At the derived from diffusion Monte Carlo on cohesion (with LDA's fixed nodes) and from the RPA on formation and cohesion (on r2SCAN's orbitals) level, BaSiF₆ (barium hexafluorosilicate) (space group R-3m, no. 166) shows an amount by which the random phase approximation underestimates the cohesive energy of 0.24 eV atom⁻¹.
At the derived from diffusion Monte Carlo on cohesion (with LDA's fixed nodes) and from the RPA on formation and cohesion (on r2SCAN's orbitals) level, MgB₇ (magnesium heptaboride) (space group Imma, no. 74) shows an amount by which the random phase approximation underestimates the cohesive energy of 0.38 eV atom⁻¹.
According to derived from diffusion Monte Carlo on cohesion (with LDA's fixed nodes) and from the RPA on formation and cohesion (on r2SCAN's orbitals), CaMg₂N₂ (calcium magnesium nitride) (space group P-3m1, no. 164) has an amount by which the random phase approximation underestimates the cohesive energy of 0.16 eV atom⁻¹.
At the derived from diffusion Monte Carlo on cohesion (with LDA's fixed nodes) and from the RPA on formation and cohesion (on r2SCAN's orbitals) level, MgC₂ (magnesium acetylide) (space group P4₂/mnm, no. 136) shows an amount by which the random phase approximation underestimates the cohesive energy of 0.32 eV atom⁻¹.
At the derived from diffusion Monte Carlo on cohesion (with LDA's fixed nodes) and from the RPA on formation and cohesion (on r2SCAN's orbitals) level, rock-salt CaTe (space group Fm-3m) shows an amount by which the random phase approximation underestimates the cohesive energy of 0.28 eV atom⁻¹.
According to derived from diffusion Monte Carlo on cohesion (with LDA's fixed nodes) and from the RPA on formation and cohesion (on r2SCAN's orbitals), PON (space group I212121) has an amount by which the random phase approximation underestimates the cohesive energy of 0.28 eV atom⁻¹.
At the derived from diffusion Monte Carlo on cohesion (with LDA's fixed nodes) and from the RPA on formation and cohesion (on r2SCAN's orbitals) level, NaAlC₂O₆ (space group R-3, no. 148) shows an amount by which the random phase approximation underestimates the cohesive energy of 0.33 eV atom⁻¹.
At the derived from diffusion Monte Carlo on cohesion (with LDA's fixed nodes) and from the RPA on formation and cohesion (on r2SCAN's orbitals) level, rock-salt magnesium selenide (space group Fm-3m, no. 225) shows an amount by which the random phase approximation underestimates the cohesive energy of 0.14 eV atom⁻¹.
According to derived from diffusion Monte Carlo on cohesion (with LDA's fixed nodes) and from the RPA on formation and cohesion (on r2SCAN's orbitals), cubic strontium fluoride (space group Fm-3m, no. 225) has an amount by which the random phase approximation underestimates the cohesive energy of 0.22 eV atom⁻¹.
At the derived from diffusion Monte Carlo on cohesion (with LDA's fixed nodes) and from the RPA on formation and cohesion (on r2SCAN's orbitals) level, SiP₂O₇ (silicon pyrophosphate) (space group R-3, no. 148) shows an amount by which the random phase approximation underestimates the cohesive energy of 0.31 eV atom⁻¹.
At the derived from diffusion Monte Carlo on cohesion (with LDA's fixed nodes) and from the RPA on formation and cohesion (on r2SCAN's orbitals) level, c-boron arsenide shows an amount by which the random phase approximation underestimates the cohesive energy of 0.27 eV atom⁻¹.
At the derived from diffusion Monte Carlo on cohesion (with LDA's fixed nodes) and from the RPA on formation and cohesion (on r2SCAN's orbitals) level, Be₂C (beryllium carbide) (space group Fm-3m, no. 225) shows an amount by which the random phase approximation underestimates the cohesive energy of 0.19 eV atom⁻¹.
At the derived from diffusion Monte Carlo on cohesion (with LDA's fixed nodes) and from the RPA on formation and cohesion (on r2SCAN's orbitals) level, AlP3O6N2 (space group C2) shows an amount by which the random phase approximation underestimates the cohesive energy of 0.32 eV atom⁻¹.
At the derived from diffusion Monte Carlo on cohesion (with LDA's fixed nodes) and from the RPA on formation and cohesion (on r2SCAN's orbitals) level, rutile MgF2 (space group P42/mnm) shows an amount by which the random phase approximation underestimates the cohesive energy of 0.21 eV atom⁻¹.
At the derived from diffusion Monte Carlo on cohesion (with LDA's fixed nodes) and from the RPA on formation and cohesion (on r2SCAN's orbitals) level, BaSb₂O₆ (barium antimonate) (space group P-31m, no. 162) shows an amount by which the random phase approximation underestimates the cohesive energy of 0.35 eV atom⁻¹.
At the derived from diffusion Monte Carlo on cohesion (with LDA's fixed nodes) and from the RPA on formation and cohesion (on r2SCAN's orbitals) level, Sb(TeO3)Cl (space group R32) shows an amount by which the random phase approximation underestimates the cohesive energy of 0.07 eV atom⁻¹.